wurtzite GaN with Sc on 16.7% of the cation sites, (0001) film at 0% biaxial strain, one quasi-random Ga40Sc8N48 cell, lowest unconstrained path found for polarization reversal in 48 formula units / r2SCAN (remark: not checked against measurements) / barrier height for polarization switching 98.9 meV per formula unit